DFT results

BiF<sub>5</sub> in C2/c
functional: r2SCAN with spin–orbit coupling
valence-band spin splitting Δ<sub>v</sub>: 0.00 meV
spin-splitting parameter α of the valence band: 0.00 eV Å
conduction band spin-splitting energy: 0.00 meV
linear spin-splitting coefficient of the conduction band: 0.00 eV Å